Crystal & Method & Shortest C–Rh bond length between adsorbate and surface [Å] & Longest C-H bond length in the adsorbate [Å] & Maximum C–C bond distance in the adsorbate [Å] \\
\hline
CH2CHCCH2 adsorbed on Rh(211) & rev-vdW-DF2 & 2.08 & 1.11 & 1.48 \\